DFT results

[PBEsol] Pt2Co3 (space group P-3m1): largest local spin magnetic moment μ_spin = 1.866 μB
[EAM (force field)] TiW4 (space group I4/m): average volume per atom = 16.2 Å3/atom
[r2SCAN+SOC] Al4Rh2Mn (space group P4/mmm): N(E) within ~0.4 eV of E_F = 0.373 states/eV per atom, largest local spin magnetic moment μ_spin = 3.241 μB, maximum magnitude of the site-projected orbital moment = 0.021 μB
[LAK] V3Nb3Ge2Si (space group P-62m), spins ferromagnetic: N(E) within ~0.4 eV of E_F = 0.319 states/eV per atom, spin polarization near the Fermi level = -13.35 %, largest local spin magnetic moment μ_spin = 1.523 μB
[AM05] Al8Fe4La (space group I4/mmm): N(E) within ~0.4 eV of E_F = 0.631 states/eV per atom, spin polarization near the Fermi level = -34.63 %, largest local spin magnetic moment μ_spin = 1.546 μB
[AM05] ZrAg3KSe2S2 (space group Cmm2), biaxial ε_∥ = +3%, (001) plane: electron effective mass m* = 0.32 mₑ
[B1WC] chalcopyrite CuGaTe2 (space group I-42d), +1% uniaxial strain along [110], other dimensions held: calculated min. direct gap = 1.190 eV [lab value: unstrained CuGaTe2 (chalcopyrite, I-42d): band gap 1.23 eV]
[PBEsol] Sn3HfO8 (space group Cmmm), -2.25% (100) biaxial strain, out-of-plane dimension fixed: static dielectric constant = 13.9
[PBEsol] CdFeSi5 (space group Ama2): average volume per atom = 15.2 Å3/atom
[MACE-MPA-0 (machine-learned potential)] In4Ti5Si (space group P4/mmm): average volume per atom = 18.2 Å3/atom
[PBEsol] NiPtFe3Mn (space group Pm): N(E) within ~0.2 eV of E_F = 1.267 states/eV per atom, spin polarization near the Fermi level = 16.35 %, largest local spin magnetic moment μ_spin = 2.498 μB
[r2SCAN] GaSeS (space group P1): frequency of the lowest Γ-point optical mode (negative values denote imaginary frequencies) = 62.33 cm-1
[SevenNet-l3i5 (machine-learned potential)] InCu2AgNi2 (space group P-6m2): average volume per atom = 14.2 Å3/atom
[r2SCAN] Ba2PbTe3 (space group P-3m1), -1% biaxial strain in the (0001) plane: calculated band-gap energy = 2.14 eV
[r2SCAN+SOC] LaCr2Si2 (space group I4/mmm) (remark: not the ground state): N(E) within ~0.2 eV of E_F = 0.511 states/eV per atom, largest local spin magnetic moment μ_spin = 2.851 μB, maximum magnitude of the site-projected orbital moment = 0.019 μB
[optB86b-vdW] Sn4CuCo3 (space group P3m1): magnetic moment per atom = 0.43 Bohr magnetons per atom
[PBEsol] ordered Cd0.25Hg0.25Zn0.5S (space group Fmm2): average volume per atom = 22.0 Å3/atom
[HSE06] CrNaTe2 (space group R-3m) (remark: doubtful: the gap is so narrow that the bands may be inverted): electron effective mass m* = 0.28 mₑ
[LDA (VWN)] SiSe2 (space group P-3m1), biaxial ε_∥ = +2.25%, (0001) plane: hole conductivity effective mass (directional harmonic mean) = 0.464 mₑ
[r2SCAN] MoTiHf4 (space group Amm2), 4 GPa: N(E) within ~0.2 eV of E_F = 1.050 states/eV per atom
[BEEF-vdW] Mo2Ti2HfN5 (space group R-3m): ΔH_f = -1.01 eV/atom
[mBEEF] MoZr3Se2Te6 (space group P2/m) (remark: doubtful: it includes the strain energy of another functional's geometry): ΔH_f = -0.80 eV/atom
[r2SCAN] AgZr2Hf (space group P4/mmm), biaxial ε_∥ = -1%, (110) plane: out-of-plane strain ε_⊥ for the (110) orientation = 1.145 %
[DD-PBE0] YbCsBr3 (space group Pm-3m) (remark: 4f levels left out): calculated band-gap energy = 6.85 eV